Calculated properties

Mo4Rh3Pt (No. 42) by r2SCAN meta-GGA => calculated density 12.59 g/cm3, mean distance to the closest neighbouring atom 2.709 Å, a-axis lattice constant 5.464 Å, lattice parameter b 8.844 Å, c-axis lattice parameter 9.687 Å, ⟨d_NN⟩ (Rh site, 12-fold coordination) 2.747 Å
InAlSe2 (P-1) by r2SCAN meta-GGA => harmonic average of the effective mass of holes over crystal directions 0.390 m0, G_VRH 9.96 GPa, Young's modulus (Voigt–Reuss–Hill average) 25.01 GPa, VRH Poisson's ratio 0.255, polycrystalline longitudinal sound velocity 2.616 km s⁻¹, shear sound speed (polycrystalline) 1.500 km s⁻¹
Mo2SSe2Te (No. 160), +1.2% biaxial strain in the (0001) plane by rVV10 (remark: without LO-TO splitting) => maximum zone-center phonon frequency (no LO-TO splitting) 394 cm^-1
RbLi2As (No. 225) by DFT (PBEsol) => lowest zone-center optical phonon frequency (negative if imaginary) 96.00 cm^-1, direction-averaged optical dielectric constant 7.984, static refractive index n(0) averaged over directions 2.826, optical anisotropy Δn (n_e − n_o) 0.000
Al2Se2S (No. 8) by r2SCAN+rVV10 => harmonic average of the effective mass of holes over crystal directions 0.900 m0
SiSbSe3 (No. 148) by r2SCAN+D3(BJ) => effective mass of electrons 0.18 m0
Sc3Au2Zn (No. 123) by MACE-MPA-0 (machine-learned potential) => volume per atom 19.4 Å³/atom
MoNi2 (No. 227), on the lattice of NbNi2 by PET-OMat-S (machine-learned potential) (remark: without LO-TO splitting) => maximum zone-center phonon frequency (no LO-TO splitting) 375 cm^-1
Cd3Zn2STe4 (Cm) by HSE06 hybrid DFT => formation energy -0.63 eV/atom
HfMnAu4 (No. 12), +4.5% shear strain between [010] and [100] by r2SCAN+rVV10 => N(E) within ~0.2 eV of E_F 0.317 states/eV per atom, spin polarization ratio near the Fermi energy 21.49 %, maximum atom-resolved spin moment 4.321 Bohr magnetons, energy difference ΔE with respect to the unstrained lattice 8.426 meV/atom, tangential stress 3.408 GPa
In2B2P3Sb (No. 160) by PET-OMAD-S (machine-learned potential) => K_0 81 GPa
RbNaZn2Sb2 (No. 164) by r2SCAN meta-GGA => effective mass of electrons 0.08 m0
zircon LuVO4, +1.6% biaxial strain in the (001) plane by HSE06 hybrid DFT => a-axis lattice constant 7.148 Å, c-axis lattice parameter 6.158 Å, calculated density 6.120 g/cm3, mean distance to the closest neighbouring atom 1.800 Å, shortest Lu nearest-neighbour distance 2.309 Å, largest Lu–ligand distance in the first coordination shell 2.393 Å [observed: unstrained LuVO4 (ZrSiO4 type, I41/amd): a = 7, c = 6.21 Å; unstrained LuVO4 (zircon type, I41/amd): density 6.23 g/cm³]
ZnLuNO (Pmma) by r2SCAN+D4 => volume per atom 13.3 Å³/atom
Sn5Ge4Si3 (No. 156) by DFT (PBEsol) => lowest zone-center optical phonon frequency (negative if imaginary) 26.59 cm^-1
HfCu3S4 (No. 215) by DFT (PBEsol) (remark: without LO-TO splitting) => maximum zone-center phonon frequency (no LO-TO splitting) 385 cm^-1
Ta3AuZn2 (P4/mmm) by HSE06 hybrid DFT => C33 241.2 GPa, C44 130.3 GPa, VRH Poisson's ratio 0.297, polycrystalline longitudinal sound velocity 4.384 km s⁻¹, shear sound speed (polycrystalline) 2.355 km s⁻¹, θ_D from the mean sound velocity 308.2 K
ordered Mo0.75W0.25O3 (No. 8), +2.4% biaxial strain in the (001) plane, other dimensions held by HSE06 hybrid DFT => computed energy band gap 2.82 eV
AlGaSe5 (No. 82), at 1 GPa by r2SCAN+D3(BJ)-ATM (remark: without LO-TO splitting) => maximum zone-center phonon frequency (no LO-TO splitting) 390 cm^-1
Ta4WRe (P4/mmm) by PET-OMat-S (machine-learned potential) => K_0 229 GPa
Zn2Al3 (No. 166) by BLYP => N(E) within ~0.2 eV of E_F 0.358 states/eV per atom
Al3Si (Pm-3m) by r2SCAN+D3(BJ) => direction-averaged ω_p 12.26 eV, direction-averaged resistivity scaling figure of merit (ρ_0λ) 4.991 10⁻¹⁶ Ω m²
Sr2ScO3H (No. 107) by DFT (PBEsol) => static k value 43.7
Ga3Al3As4Sb2 (Cm) by r2SCAN meta-GGA => harmonic average of the effective mass of holes over crystal directions 0.196 m0, ω_max(Γ) of the simulation cell 366.1 cm^-1
MgBeGe2P4 (No. 82), +1% biaxial strain in the (110) plane by HSE06 hybrid DFT (remark: without LO-TO splitting) => maximum zone-center phonon frequency (no LO-TO splitting) 523 cm^-1
Sc3H2FBr3I3 (No. 8) by DFT-LDA (remark: doubtful: it includes the strain energy of another functional's geometry) => energy of mixing ΔE_mix (reference states: ScHBrI and ScFBrI, both in space group R3m) 0.154 meV/atom
Rb4AgH5 (No. 166) by BLYP => harmonic average of the effective mass of holes over crystal directions 1.269 m0
In3AuO6 (P-1) by r2SCAN meta-GGA => direction-averaged optical dielectric constant 5.437, static refractive index n(0) averaged over directions 2.332
PbSi5C2 (Amm2) by DFT (PBEsol) => K_0 103 GPa
HfPdZnSi2 (No. 119) by PET-OMat-S (machine-learned potential) => volume per atom 15.6 Å³/atom
Al3In3P4As2 (P3m1) by HSE06 hybrid DFT => computed min. direct gap 1.657 eV
In6P3AsSb2 (No. 156) by DFT (PBEsol) => volume per atom 28.8 Å³/atom